Computed values

| Formula | System | Functional | Remark | Effective thin-film piezoelectric coefficient d33,f (substrate-clamped, along the surface normal) [pm/V] |
|---|---|---|---|---|
| o-ZrO2 (Pca2₁, polar) | (001) film at -1% biaxial strain, single domain, axis 1 the long one and 3 along the polarization as counted from fluorite | r2SCAN+rVV10 | not checked against measurements | -3.41 |